{"formula": "monoclinic P21/c HfO2 with 12.5% cation-site Tm doping and 3.12% of O sites vacant for charge compensation", "case": "stress-free, one quasi-random Hf28Tm4O62 cell", "xc": "r2SCAN+rVV10", "mean static dielectric constant at fixed strain": 16.9, "smallest eigenvalue of the static εr tensor at zero strain change": 14.7, "median principal value of the static relative permittivity tensor, constant strain": 17.3, "largest principal static dielectric constant at fixed strain": 18.8}
{"formula": "reaction ScCp2Cl* + H* → ScCp2* + HCl* on Al/Sc-terminated Al3Sc(111)", "xc": "optB88-vdW//rev-vdW-DF2", "remark": "the same calculation in rev-vdW-DF2 missed its lab check; probably too high; no saddle, and the path may rise further", "Ea along the proposed path (from separately adsorbed reactants) [eV]": 2.14}
{"formula": "transition state for the gas-phase silylation reaction IrH(CO)4 + Si2H6 → Ir(SiH3)(CO)4 + SiH4", "case": "singlet path", "xc": "ωB97X-D3(BJ)", "distance between the Ir and H atoms of the bond being broken [Å]": 1.68, "Mayer bond order of the breaking Ir–H bond": 0.48, "breaking Si–Si bond length [Å]": 2.55, "breaking Si···Si Mayer bond order": 0.70, "incipient Ir–Si bond distance [Å]": 2.51, "BO_Mayer(Ir–Si) of the forming bond": 0.50}
{"formula": "zinc-blende ZnSe", "case": "point defect Mg_Zn, neutral, 1e20 defects/cm³", "xc": "r2SCAN + T-matrix and Boltzmann transport", "remark": "this method missed its lab check", "κ_lat(200 K) [W/mK]": 25.7, "κ_lat(400 K) [W/mK]": 12.1, "κ_lat(600 K) [W/mK]": 7.55}
{"formula": "one F atom replacing one O atom in amorphous In-Ga oxide (In:Ga atomic ratio 2:1)", "case": "at an O site originally bonded to Ga at 1.90 Å, In at 2.03 Å, In at 2.18 Å, Fermi level at the conduction band minimum, against ½F2 and ½O2", "xc": "HISS", "remark": "a learned potential made the glass; not checked against measurements; one site in one model; includes a lasting rearrangement of the glass", "ΔEf (charge -1) [eV]": 0.23}
{"formula": "ZrO2 (zirconium dioxide)", "sg": "Pca21", "case": "point defect Al_i", "xc": "r2SCAN with HSE06 band edges", "remark": "a lower state may be missing; a further charge may be stable", "maximum stable charge state [e]": 3, "minimum stable charge state [e]": -1}
{"formula": "electron-impact cracking of SnCl2(NH3) gas to SnCl(NH3)⁺ + Cl + 2e⁻", "xc": "CCSD(T)//ωB97X-D3(BJ)", "remark": "not checked against measurements", "minimum energy thermochemically required for the reaction at 0 K [eV]": 10.31}
{"formula": "wurtzite-phase Al0.75Sc0.25N in which arsenic occupies 4.17% of the anion positions", "case": "stress-free, one quasi-random Al36Sc12N46As2 cell", "xc": "r2SCAN+rVV10", "V/N_cation [Å³]": 23.15, "c/a lattice parameter ratio": 1.549, "average internal structural parameter u": 0.3919}
{"formula": "gas-phase reaction Ag(NEtMe) → Ag(NHMe) + C2H4", "xc": "CCSD(T)//PBE0-D3(BJ)", "remark": "not checked against measurements", "molar enthalpy of reaction, Δ_rH_m, at 298 K [kJ/mol]": 82.8}
{"formula": "the reaction cyclo[CH2CH2CH2CHCHCH]* → chd* + H* on Ni(111)", "case": "chd: 1,3-cyclohexadiene", "xc": "harmonic transition-state theory on r2SCAN+rVV10//rev-vdW-DF2", "remark": "the same calculation in rev-vdW-DF2 missed its lab check on barriers", "log10 of the rate constant of the forward reaction in s⁻¹ at 200 °C": 8.2, "log10 of the rate constant of the forward reaction in s⁻¹ at 300 °C": 9.1, "log10 of the rate constant of the forward reaction in s⁻¹ at 400 °C": 9.7, "log10 of the backward rate constant in site⁻¹ s⁻¹ at 300 °C and unit coverages": 7.6}
{"formula": "AlN(10-10) slab with each top Al terminated by a single NH2 and each top N by a single H", "case": "Cl atom (in ClMoO2; bonded to Mo) of the adsorbed product of the step N-H* + MoO2Cl2 → N-MoO2Cl* + HCl, coverage 1.08 per nm²", "xc": "r2SCAN+rVV10", "remark": "the product may have lower forms", "Cl–Mo bond length [Å]": 2.38, "height z (z = 0 at the top heavy atom of the adsorbate-free surface) [Å]": 1.9}
{"formula": "added Ru atom in a-SiBCN (8% H)", "case": "charge -1, Fermi level at mid-gap, mean over cells' lowest sites", "xc": "r2SCAN+rVV10 on r2SCAN geometries", "remark": "not checked against measurements; the glass is a bond-switching model; the guest binds to a flaw of the glass in some cells; the glass settled further in some cells", "formation energy in the Ru-rich limit (bulk Ru reference) [eV]": 1.52, "solution energy relative to a free ruthenium atom [eV]": -5.15}
{"formula": "near-interface Si dangling bond with two C and one N back-bonds at nitrided SiO2 on 4H-SiC(11-20)", "case": "0.6 Å into the 4H-SiC from interface 2, total charge 0, reaction: Si• + H2 → Si-H + H", "xc": "r²SCAN", "remark": "one path at one site in one model; the end was held apart, and is no minimum; a doubtful saddle; no saddle lies above both ends; only H's modes are counted; the same calculation in HSE06 missed its lab check", "ZPE correction to the forward barrier (H) [eV]": -0.110, "ZPE correction to the forward barrier (D) [eV]": -0.078, "zero-point contribution to the barrier of the back reaction with hydrogen [eV]": 0.000, "ZPE(transition state) − ZPE(final state) for deuterium [eV]": 0.000, "ZPE correction to ΔE_rxn with ordinary hydrogen (protium) [eV]": -0.110, "reaction ZPE change, products minus reactants, with D [eV]": -0.078}
{"formula": "interstitial H near the interfaces of the Hf0.5Zr0.5O2/SiO2/Si(001) structure", "case": "1.6 Å into the amorphous SiO2 from interface 1, the upper (001) face of Si against SiO2, bonded to 1 Si at charge +1, bonded to 1 Si at charge -1, Fermi level at the VBM of Si, against H2 molecules", "xc": "r²SCAN", "remark": "one site in one model; not converged with the cell's size; its depth differs with its charge; not checked against measurements", "ΔEf, charge state -1 [eV]": 1.40}
{"formula": "one Pb atom on free-standing pristine monolayer 1T-HfS2", "case": "at the transition state for passing through", "xc": "r2SCAN+rVV10", "energy cost of deforming the sheet [eV]": 4.65}
{"formula": "the gas-phase dissociation HfCl(NMe2) → HfCl + NMe2", "xc": "r2SCAN-D4//ωB97X-D3(BJ)", "remark": "not checked against measurements; the spin-orbit correction may lower a closed shell slightly too much", "bond strength (BDE, 0 K) [eV]": 4.07}